## slab model of the tetragonal ZrO2 (001) surface (P42/nmc, free-standing, 3 cation layers), indexed on a 3.6 × 3.6 × 5.2 Å cell, bare
HSE06 on r2SCAN+rVV10 geometries results
remark: not checked against measurements
surface energy σ (mean of both faces): 1.23 J m⁻²
E_rel (reference: bulk monoclinic P21/c): 756.3 meV per cation
E_rel of the parent crystal (reference: bulk monoclinic P21/c): 95.3 meV per cation
magnitude of the vacuum potential step across the slab: 0.01 eV

## unsupported (001) thin film of β-phase (C2/m) Ga2O3 with a thickness of 6 cation layers, indexed on a 12.2 × 3.0 × 5.8 Å cell, 2×1 cell, with 1 × (O added as a peroxide) on each face per 37 Å² cell
one-shot HSE06 on r2SCAN+rVV10 orbitals and geometries results
remark: not checked against measurements
surface energy σ (mean of both faces, relative to the crystal and free O2 at 0 K): 1.50 J m⁻²
energy relative to the bulk β (C2/m) phase and free O2 at 0 K: 290.7 meV per cation
reaction energy per O added to the bare film as a peroxide from O2 (negative if favourable): 0.124 eV
ionisation potential shift relative to the clean slab (measured from the bulk valence band maximum, averaged over the two faces): -1.77 eV